Simulation summary

| formula | symmetry | method | real part of the dielectric function at 633 nm | imaginary permittivity ε″ at 633 nm |
|---|---|---|---|---|
| SnNi$_{2}$Mg$_{2}$ | C2/c, #15 | r2SCAN meta-GGA | -4.5 | 20 |
| AlCo$_{4}$Zr | F-43m, #216 | r2SCAN meta-GGA | -3.7 | 24 |